Compound & Space group & Case & Theory & Result \\
\hline
CoIr2Si6 & P-3m1 & +2% uniaxial strain along [1-100] & DFT-PBE & DOS within ~0.2 eV of E$_{F}$ 0.338 states/eV per atom; strain energy E$_{s}$ 2.246 meV per atom; applied uniaxial stress (σ > 0 for tension) 2.230 GPa \\
cobalt bromide CoBr$_{2}$ & - & nanosheet, in the CoCl$_{2}$ lattice & DFT (LDA) & DOS within ~0.2 eV of E$_{F}$ 1.913 states/eV per atom; spin polarisation in the vicinity of the Fermi level -65.47 %; max. atomic spin moment m$_{s}$ 2.175 μB \\
tetragonal intermetallic CoNiCu$_{2}$ & P4mm & (001) biaxial strain, ε = -3.6% & DFT (LDA) & DOS within ~0.2 eV of E$_{F}$ 0.781 states/eV per atom; avg. Fermi velocity v$_{F}$ 3.418 10⁵ m/s; spin polarisation in the vicinity of the Fermi level -41.55 %; max. atomic spin moment m$_{s}$ 1.361 μB; strain energy E$_{s}$ 23.34 meV per atom; ⟨σ$_{∥}$⟩ (tension positive) -10.65 GPa \\
tetragonal lanthanum ruthenium aluminum oxide La$_{2}$RuAlO$_{6}$ & P4/mmm & at 2.5 gigapascals & DFT-PBE & DOS within ~0.2 eV of E$_{F}$ 0.353 states/eV per atom \\
orthorhombic intermetallic ZrNb$_{3}$ & Cmmm & (001) biaxial strain, ε = +2.4% & DFT-PBE & DOS within ~0.2 eV of E$_{F}$ 1.555 states/eV per atom; avg. Fermi velocity v$_{F}$ 3.547 10⁵ m/s; strain energy E$_{s}$ 6.572 meV per atom; ⟨σ$_{∥}$⟩ (tension positive) 2.784 GPa \\
monoclinic MgSnGe$_{2}$Sb$_{4}$ & Cm & - & SCAN & DOS within ~0.2 eV of E$_{F}$ 0.361 states/eV per atom \\
monoclinic Zr$_{5}$C$_{2}$N$_{3}$ & C2/m & in the Ti$_{5}$C$_{2}$N$_{3}$ lattice & revPBE & DOS within ~0.2 eV of E$_{F}$ 0.224 states/eV per atom \\
MnCoNi6 & C2/m & +1% biaxial strain in the (001) plane & DFT-r2SCAN & DOS within ~0.2 eV of E$_{F}$ 0.883 states/eV per atom; spin polarisation in the vicinity of the Fermi level -66.89 %; max. atomic spin moment m$_{s}$ 3.669 μB \\
monoclinic intermetallic AgAl & Pm & +3% (001) biaxial strain, out-of-plane dimension fixed & DFT-r2SCAN & DOS within ~0.2 eV of E$_{F}$ 0.279 states/eV per atom; strain energy E$_{s}$ 19.84 meV per atom; ⟨σ$_{∥}$⟩ (tension positive) 5.972 GPa \\
tetragonal scandium titanium nitride ScTiN$_{2}$ & P4/mmm & - & DFT-r2SCAN & DOS within ~0.2 eV of E$_{F}$ 0.286 states/eV per atom; avg. Fermi velocity v$_{F}$ 6.579 10⁵ m/s \\
PtCd & R-3m & - & DFT-PBE & DOS within ~0.2 eV of E$_{F}$ 0.521 states/eV per atom; avg. Fermi velocity v$_{F}$ 7.147 10⁵ m/s \\
orthorhombic intermetallic AlCu$_{3}$ & Pmm2 & in the NiCu$_{3}$ lattice & WC & DOS within ~0.2 eV of E$_{F}$ 0.294 states/eV per atom \\
rhombohedral cobalt nickel silicide CoNiSi$_{4}$ & R$\bar{3}$m & uniaxially strained by +0.75% along [0001] & revTPSS & DOS within ~0.2 eV of E$_{F}$ 0.177 states/eV per atom \\
trigonal Ga$_{2}$AlPSb$_{2}$ & P3m1 & +2.25% (0001) biaxial strain, out-of-plane dimension fixed & DFT-r2SCAN & DOS within ~0.2 eV of E$_{F}$ 0.037 states/eV per atom; strain energy E$_{s}$ 11.22 meV per atom; ⟨σ$_{∥}$⟩ (tension positive) 2.951 GPa \\
orthorhombic barium calcium cadmium silicide BaCaCd$_{2}$Si$_{2}$ & Pmm2 & - & DFT-PBE & DOS within ~0.2 eV of E$_{F}$ 0.405 states/eV per atom \\
tetragonal intermetallic RhAl$_{4}$ & I4/m & - & DFT-r2SCAN & DOS within ~0.2 eV of E$_{F}$ 0.321 states/eV per atom \\